First-principles data

r2SCAN meta-GGA predicts that a F-on-C substitution (site 2 of 2) in Ti4C3S [P6_3/mmc] (doped with 16.7% fluorine) has a density of states within about 0.4 eV of the Fermi energy of 0.419 states/eV per atom.